First-principles data

At the optB86b-vdW on r2SCAN geometries level, vanadium at an interstitial site in TiN (space group Fm$\bar{3}$m) (remark: not checked against measurements) shows a solution energy (against bulk V) of 7.79 eV. According to RPBE on rescaled r2SCAN geometries, Ar trapped at a vacancy of Si in Ti$_5$Si$_3$ (space group P6$_3$/mcm) (Ar next to 8 Ti, including the vacancy's formation, Ar taken from Ar gas, removed Si referred to the pure element) (remark: not checked against measurements) has a solution energy (without zero-point energy) of 8.25 eV and a solution energy (with zero-point energy from r2SCAN) of 8.28 eV. At the DFT-r2SCAN level, Y on Au's site in AuAl2 (space group Fm-3m) (remark: not checked against measurements) shows a solution energy (against bulk Y and bulk Au) of 3.16 eV. At the DFT-r2SCAN level, an excess La atom in non-crystalline Ta$_4$N (relaxed from the largest voids, mean over sites) (remark: not checked against measurements; a learned potential made the glass) shows a solution energy (against bulk La) of 2.08 eV. At the RPBE on r2SCAN geometries level, an excess La atom in non-crystalline TiB$_2$ (relaxed from the largest voids, mean over sites) (remark: not checked against measurements; a learned potential made the glass; the glass settled further at some sites) shows a solution energy (against bulk La) of 0.63 eV. At the PBEsol on r2SCAN geometries level, an excess W atom in non-crystalline Ti$_{37}$Al$_{27}$C$_{36}$ (relaxed from the largest voids, mean over sites) (remark: not checked against measurements; a learned potential made the glass; an estimate, as the glass settled further at some sites) shows a solution energy (against bulk W) of 0.92 eV. According to optB86b-vdW on r2SCAN geometries, the $\mathrm{Cd_{W}}$ defect in W$_2$C (space group P$\bar{3}$1m) (rich limits set by the pure elements or spontaneous vacancies, ignoring other compounds) (remark: not checked against measurements) has a solution energy (W-rich, Cd from bulk Cd) of 2.62 eV and a solution energy (C-rich, Cd from bulk Cd) of 2.54 eV. At the DFT-r2SCAN level, Sb on Al's site in NiAl (space group Pm-3m) (remark: not checked against measurements) shows a solution energy (against bulk Sb and bulk Al) of 2.19 eV. At the PBEsol on rescaled r2SCAN geometries level, F trapped at a vacancy of Ti in TiTaN2 (space group I41/amd) (F next to 6 N and 2 Ta and 1 Ti, including the vacancy's formation, F taken from F2 gas, removed Ti referred to the pure element) (remark: not checked against measurements; the real crystal is probably full of vacancies, unlike this ideal one) shows a solution energy (without zero-point energy) of 2.21 eV and a solution energy (with zero-point energy from r2SCAN) of 2.25 eV. At the RPBE on r2SCAN geometries level, interstitial Cr in NiSi (space group Pnma) (remark: not checked against measurements; it pushes an atom of Ni off its site) shows a solution energy (against bulk Cr) of 1.70 eV. According to RPBE on r2SCAN geometries, the $\mathrm{W_{i}}$ defect in IrSi (space group Pnma) (remark: not checked against measurements) has a solution energy (against bulk W) of 3.21 eV. According to RPBE on rescaled r2SCAN geometries, Br trapped at a vacancy in Al (space group Fm$\bar{3}$m) (Br next to 12 Al, including the vacancy's formation, Br taken from HBr with release of H2) (remark: not checked against measurements) has a solution energy (without zero-point energy) of 2.60 eV and a solution energy (with zero-point energy from r2SCAN) of 2.59 eV.